Computed values

Crystal, System, Method, Remark, Result
bare W(110) slab, "reaction TaCl5 → TaCl4* + Cl* at a full inhibitor layer of aniline (bound by aniline → C6H6N* + ½ H2; 2.0 per nm²), 1.48 nm² cell, gas at 10 Pa", transition-state theory on r2SCAN+rVV10, "not checked against measurements; the inhibitors move aside, over an unknown barrier; with estimated vibrations", "log₁₀ of the net reaction rate per surface site (s⁻¹) at 250 °C, side reactions ignored 4.1; log₁₀ of the net reaction rate per surface site (s⁻¹) at 400 °C, side reactions ignored 4.0; log₁₀ of the net reaction rate per surface site (s⁻¹) at 550 °C, side reactions ignored 4.0"
bare Ru(0001), "reaction Hf(NEtMe)4 → Hf(NEtMe)3* + NEtMe* (Hf(NEtMe)4 = tetrakis(ethylmethylamido)hafnium), 1.01 nm² cell, gas at 10 Pa", transition-state theory on rev-vdW-DF2//r2SCAN+rVV10, "this method missed its lab check on sticking probabilities; crowded by its periodic images; the product can fall back, so it assumes a further step that takes 1 s; with estimated vibrations", "log₁₀ of the net reaction rate per surface site (s⁻¹) at 150 °C, side reactions ignored -7.1; log₁₀ of the net reaction rate per surface site (s⁻¹) at 250 °C, side reactions ignored -5.9; log₁₀ of the net reaction rate per surface site (s⁻¹) at 350 °C, side reactions ignored -5.0; log₁₀ of the net reaction rate per surface site (s⁻¹) at 450 °C, side reactions ignored -4.3"
amorphous HfO2 surface bearing 6.7 OH groups per nm², "reaction O-H* + Hf(NMe2)4 → O-Hf(NMe2)3* + HNMe2 (Hf(NMe2)4 = tetrakis(dimethylamido)hafnium) at a full inhibitor layer of pivalic acid (bound by tBuCOOH + OH* → C5H9O2* + H2O; 3.3 per nm²), less one molecule per cell,, 1.19 nm² cell, gas at 10 Pa", transition-state theory on HSE06-D3(BJ)//r2SCAN+rVV10, not checked against measurements; one patch of a glass that a learned potential made; with estimated vibrations, "log₁₀ of the net reaction rate per surface site (s⁻¹) at 150 °C, side reactions ignored -7.7; log₁₀ of the net reaction rate per surface site (s⁻¹) at 250 °C, side reactions ignored -7.6; log₁₀ of the net reaction rate per surface site (s⁻¹) at 350 °C, side reactions ignored -7.6"
hydroxylated m-ZrO2(-111) surface (4.5 bridging OH/nm²), "reaction O-H* + MoO2Cl2 → O-MoO2Cl* + HCl at a full inhibitor layer of (dimethylamino)trimethylsilane (bound by SiMe3(NMe2) + H* → SiC3H9* + C2H7N; 3.0 per nm²), less one molecule per cell,, 1.33 nm² cell, gas at 10 Pa", transition-state theory on r2SCAN+rVV10, "not checked against measurements; from a constrained structure, not a true saddle; the products lie above the transition state; with estimated vibrations", "log₁₀ of the net reaction rate per surface site (s⁻¹) at 250 °C, side reactions ignored 4.2; log₁₀ of the net reaction rate per surface site (s⁻¹) at 400 °C, side reactions ignored 4.2; log₁₀ of the net reaction rate per surface site (s⁻¹) at 550 °C, side reactions ignored 4.1"
"TiN (100), bare", "reaction MoF6 → MoF5* + F* at a full inhibitor layer of butylphosphonic acid (bound by BuPO3H2 → PC4H10O3* + ½ H2; 5.6 per nm²), 1.78 nm² cell, gas at 10 Pa", transition-state theory on r2SCAN+rVV10, "not checked against measurements; from a constrained structure, not a true saddle; its electronic state is in doubt; the adsorbed precursor is ionized, so this holds only at about one per cell; the final products' energy is unknown; with estimated vibrations", "log₁₀ of the net reaction rate per surface site (s⁻¹) at 250 °C, side reactions ignored -48.7; log₁₀ of the net reaction rate per surface site (s⁻¹) at 400 °C, side reactions ignored -38.0; log₁₀ of the net reaction rate per surface site (s⁻¹) at 550 °C, side reactions ignored -31.2"
"amorphous MoO3 slab with a surface OH density of 4.1 per nm², modeling the native oxide on molybdenum", "reaction O-H* + RuO4 → O* and (RuO4·H)*, 1.46 nm² cell, gas at 10 Pa", transition-state theory on optB88-vdW//r2SCAN+rVV10, "r2SCAN+rVV10 missed its lab check on sticking probabilities; a lower path may exist; one patch of a glass that a learned potential made; the product can fall back, so it assumes a further step that takes 1 s; with estimated vibrations", "log₁₀ of the net reaction rate per surface site (s⁻¹) at 150 °C, side reactions ignored -18.4; log₁₀ of the net reaction rate per surface site (s⁻¹) at 250 °C, side reactions ignored -17.1; log₁₀ of the net reaction rate per surface site (s⁻¹) at 350 °C, side reactions ignored -16.2; log₁₀ of the net reaction rate per surface site (s⁻¹) at 450 °C, side reactions ignored -15.5"
amorphous TiO2 with 4.1 OH per nm², "reaction O-H* + Mo(NtBu)2(NMe2)2 → O-Mo(NtBu)2(NMe2)* + HNMe2 (Mo(NtBu)2(NMe2)2 = bis(tert-butylimido)bis(dimethylamido)molybdenum), 1.46 nm² cell, gas at 10 Pa", transition-state theory on HSE06-D3(BJ)//r2SCAN+rVV10, r2SCAN+rVV10 missed its lab check on sticking probabilities; a lower path may exist; one patch of a glass that a learned potential made; with estimated vibrations, "log₁₀ of the net reaction rate per surface site (s⁻¹) at 150 °C, side reactions ignored 4.2; log₁₀ of the net reaction rate per surface site (s⁻¹) at 250 °C, side reactions ignored 4.1; log₁₀ of the net reaction rate per surface site (s⁻¹) at 350 °C, side reactions ignored 3.6; log₁₀ of the net reaction rate per surface site (s⁻¹) at 450 °C, side reactions ignored 2.8"
amorphous SiO2 surface bearing 4.1 OH groups per nm², "reaction O-H* + SnCl4 → O-SnCl3* + HCl, 1.45 nm² cell, gas at 10 Pa", transition-state theory on ωB97M-V//r2SCAN+rVV10, r2SCAN+rVV10 missed its lab check on sticking probabilities; a lower path may exist; one patch of a glass that a learned potential made; the slab has a lower form, "log₁₀ of the net reaction rate per surface site (s⁻¹) at 150 °C, side reactions ignored -1.7; log₁₀ of the net reaction rate per surface site (s⁻¹) at 250 °C, side reactions ignored -1.5; log₁₀ of the net reaction rate per surface site (s⁻¹) at 350 °C, side reactions ignored -1.3; log₁₀ of the net reaction rate per surface site (s⁻¹) at 450 °C, side reactions ignored -1.2"